Calculated properties

| Crystal | Case | Theory | Remark | Result |
|---|---|---|---|---|
| InGaZnO₄ in the amorphous state | O atom (bonded to 1 In and 3 Zn; 3.44 Å from the defect) at interstitial H (charge +1; as a hydroxyl; nearest metals Zn at 2.2 Å, Zn at 2.4 Å, In at 2.5 Å, Ga at 2.7 Å and Ga at 2.8 Å) | HSE06 on r²SCAN geometries | such values missed their lab check; a learned potential made the glass | C_Q(¹⁷O) 2.64 MHz |
| Ti(N(CH3)2)3Cp adsorbed on Si-terminated C54-TiSi2(111) | - | RPBE//rev-vdW-DF2 | the same calculation in rev-vdW-DF2 missed its lab check | formation energy referenced to the free CpTi(N(CH₃)₂)3 molecule 0.48 eV; formation energy referenced to solid Ti and gas-phase CH₄, NH₃ and H₂ 12.31 eV |